First-principles data

| Compound | Space group | Functional | Bulk modulus B<sub>0</sub> [GPa] | measured |
|---|---|---|---|---|
| KLuO2 | R-3m | DFT (r2SCAN) | 96 | - |
| MgNiMn3O8 | P63mc | r2SCAN+U | 166 | - |
| CoNi<sub>2</sub>B | Pnma | DFT (r2SCAN) | 239 | - |
| Ag<sub>2</sub>RuBr<sub>6</sub> | R-3 | r2SCAN+rVV10 | 23 | - |
| AgCu2SbTe4 | I-42m | r2SCAN+rVV10 | 53 | - |
| Au<sub>3</sub>F<sub>8</sub> | P2<sub>1</sub>/c | r2SCAN+D4 | 29 | - |
| Bi<sub>3</sub>AsTe<sub>6</sub> | R3m | DFT (r2SCAN) | 21 | - |
| Ca<sub>3</sub>La<sub>2</sub>Ag<sub>3</sub>NbF<sub>18</sub> | Pm | DFT (r2SCAN) | 78 | - |
| Ag<sub>8</sub>Mg<sub>3</sub>Ga<sub>4</sub>IrF<sub>28</sub> | Pm | DFT (r2SCAN) | 54 | - |
| Rb<sub>2</sub>PdSe<sub>2</sub> | Immm | r2SCAN+rVV10 | 33 | - |
| La<sub>5</sub>Te<sub>3</sub> | Pnma | DFT (r2SCAN) | 51 | - |
| ZrSnO3 | R-3 | r2SCAN+rVV10 | 40 | - |
| LiAlGeSe<sub>4</sub> | I-4 | r2SCAN+rVV10 | 32 | - |
| ferric niobate (FeNbO<sub>4</sub>) | C2/m | DFT (r2SCAN) | 177 | - |
| YPdGa<sub>5</sub> | P4/mmm | DFT (r2SCAN) | 86 | - |
| ZnBe<sub>2</sub>Se<sub>3</sub> | Cc | r2SCAN+rVV10 | 76 | - |
| MgP<sub>2</sub> | P4<sub>1</sub>2<sub>1</sub>2 | DFT (r2SCAN) | 58 | - |
| alpha-strontium metatantalate | - | r2SCAN+rVV10 | 143 | - |
| ordered ZnGeSb<sub>0.5</sub>As<sub>1.5</sub> | C2 | r2SCAN+rVV10 | 67 | - |
| La<sub>16</sub>TcO<sub>16</sub>Se<sub>3</sub>S<sub>8</sub> | Cm | DFT (r2SCAN) | 71 | - |
| brookite TiO2 | Pbca | r2SCAN+rVV10 | 221 | TiO2 (rutile, P42/mnm): bulk modulus = 209 GPa (from high-pressure experiments) |
| LiGdZn<sub>2</sub>Ge<sub>2</sub> | P-3m1 | DFT (r2SCAN) | 74 | - |
| Ca<sub>2</sub>MnPt<sub>2</sub> | Immm | DFT (r2SCAN) | 83 | - |
| AuThN | P4/nmm | DFT (r2SCAN) | 95 | - |